Computed values

- cubic Rh₇Tm₄Ge₆ (Im3̄m): r2SCAN (remark: 4f moments left out) magnetic moment 0.00 Bohr magnetons per atom
- orthorhombic Sn₄NiLi₄O₁₂ (I2₁2₁2₁): r2SCAN D_calc 5.22 g/cm3, E_compound − E_competing phases 81 meV atom⁻¹, E_coh per atom 4.55 eV/atom
- orthorhombic Ru₂Co₂Y₂CaSrSi₄ (P222₁): r2SCAN largest atom-resolved magnetic moment 0.11 μB, μ_0M_s 0.03 T, absolute DOS spin polarization at E_F 12 %, energy of the lowest non-ferromagnetic order relative to the ferromagnetic state 7 meV per magnetic atom
- rhombohedral SrTiB₂O₆ (101̄7) surface (R3̄): r²SCAN+rVV10 surface energy γ 0.97 J m⁻²
- tetragonal Cu₂Nb₂GeSi (P4mm): r2SCAN bulk modulus K 186 GPa
- orthorhombic IrNbTa (001) surface (Cmmm): r2SCAN adsorption energy of intact CH₄ (r²SCAN) -0.29 eV
- cubic Ir₂As (110) surface (Fm3̄m): r²SCAN+rVV10 workfunction 4.99 eV
- orthorhombic HfSrN₂ (Pna2₁): r2SCAN average volume per atom 18.1 A^3/atom
- trigonal Ca₂SrGeS₄ (P3m1): r2SCAN rigidity modulus 29 GPa, Young's modulus E 73 GPa
- Cs2Cd3Te4 (Ibam): HSE06 theoretical minimum direct energy gap 2.49 eV; vs experiment: band gap = 2.45 eV (single crystal, direct, undoped)
- TiWO4 (P21/c): r2SCAN average volume per atom 10.7 A^3/atom
- tetragonal Ta₂Si (P4/nmm), no spin: r2SCAN theoretical band gap 0.00 eV; vs experiment: Ta2Si (I4/mcm): band gap = 0 eV (metallic, no gap)